DFT results

With optB88-vdW//r2SCAN+rVV10, we obtain for dimethylbis(methylcyclopentadienyl)hafnium adsorbed on a full inhibitor layer of bis(dimethylamino)dimethylsilane (bound by SiMe2(NMe2)2 + H* → SiC4H12N* + C2H7N; 2.1 per nm²) on amorphous SiO2 with 4.1 OH/nm² (1.45 nm² cell) (remark: not checked against measurements; one patch of a glass that a learned potential made; the slab has a lower form) an E_ads of the molecule (negative = bound) of -1.21 eV. With HSE06-D3(BJ)//r2SCAN+rVV10, we obtain for SiCl4 adsorbed on Si(100) (2×1) reconstructed surface with every dimer atom capped by one H (1.18 nm² cell) (remark: not checked against measurements) an E_ads of the molecule (negative = bound) of -0.46 eV. With r2SCAN+rVV10, we obtain for MoCl5 adsorbed on a full inhibitor layer of butanethiol (bound by BuSH + OH* → C4H9S* + H2O; 2.7 per nm²), less one molecule per cell, on amorphous TiO2 with 4.1 OH/nm² (1.46 nm² cell) (remark: not checked against measurements; one patch of a glass that a learned potential made) an E_ads of the molecule (negative = bound) of -1.82 eV. Calculations on tetrakis(ethylmethylamido)hafnium adsorbed on OH/NH-covered β-Si3N4(0001), with 6.0 OH nm⁻² and 6.0 NH nm⁻² (1.50 nm² cell) with ωB97M-V//r2SCAN+rVV10 (remark: not checked against measurements; the slab has a lower form) yield an E_ads of the molecule (negative = bound) of -1.12 eV. Calculations on HfCl4 adsorbed on Co(0001), with a full layer of H in fcc hollows (0.84 nm² cell) with r2SCAN+rVV10 (remark: not checked against measurements) yield an E_ads of the molecule (negative = bound) of -0.48 eV. Calculations on MoO2Cl2 adsorbed on a full inhibitor layer of ethanol (bound by EtOH + OH* → C2H5O* + H2O; 5.4 per nm²) on amorphous Al2O3 with 7.2 OH/nm² (1.11 nm² cell) with rev-vdW-DF2//r2SCAN+rVV10 (remark: not checked against measurements; one patch of a glass that a learned potential made; the slab has a lower form) yield an E_ads of the molecule (negative = bound) of -0.65 eV. Calculations on tetrakis(dimethylamido)hafnium adsorbed on a full inhibitor layer of hexanethiol (bound by HexSH + OH* → C6H13S* + H2O; 4.2 per nm²) on amorphous HfO2 with 6.7 OH/nm² (1.19 nm² cell) with HSE06-D3(BJ)//r2SCAN+rVV10 (remark: not checked against measurements; one patch of a glass that a learned potential made) yield an E_ads of the molecule (negative = bound) of -0.73 eV. With rev-vdW-DF2//r2SCAN+rVV10, we obtain for bis(ethylcyclopentadienyl)ruthenium adsorbed on a full inhibitor layer of trimethoxy(propyl)silane (bound by Si(nPr)(OMe)3 → SiC5H13O2* + CH3O*; 1.7 per nm²), less one molecule per cell, on bare TiN(100) (1.78 nm² cell) (remark: not checked against measurements; its electronic state is in doubt) an E_ads of the molecule (negative = bound) of -0.83 eV. Calculations on H2 adsorbed on a full inhibitor layer of (dimethylamino)trimethylsilane (bound by SiMe3(NMe2) → SiC5H14N* + ½ H2; 2.0 per nm²) on bare Mo(110) (1.54 nm² cell) with RPBE//r2SCAN+rVV10 (remark: r2SCAN+rVV10 missed its lab check on layers' densities and losses) yield an E_ads of the molecule (negative = bound) of 0.22 eV. With rev-vdW-DF2//r2SCAN+rVV10, we obtain for bis(ethylcyclopentadienyl)ruthenium adsorbed on a full inhibitor layer of (dimethylamino)trimethylsilane (bound by SiMe3(NMe2) → SiC5H14N* + ½ H2; 2.0 per nm²), less one molecule per cell, on clean W(110) surface (1.48 nm² cell) (remark: not checked against measurements) an E_ads of the molecule (negative = bound) of -1.16 eV. Calculations on HfCl4 adsorbed on a full inhibitor layer of ethanol (bound by EtOH + OH* → C2H5O* + H2O; 4.7 per nm²), less one molecule per cell, on amorphous Ta2O5 with 4.7 OH/nm² (1.27 nm² cell) with optB88-vdW//r2SCAN+rVV10 (remark: not checked against measurements; one patch of a glass that a learned potential made; the slab has a lower form) yield an E_ads of the molecule (negative = bound) of -1.28 eV. With ωB97M-V//r2SCAN+rVV10, we obtain for tricarbonyl(trimethylenemethane)ruthenium adsorbed on a full inhibitor layer of acetic acid (bound by AcOH + OH* → C2H3O2* + H2O; 4.5 per nm²) on hydroxylated monoclinic ZrO2(-111), with 4.5 bridging OH per nm² (1.33 nm² cell) (remark: not checked against measurements) an E_ads of the molecule (negative = bound) of -0.83 eV.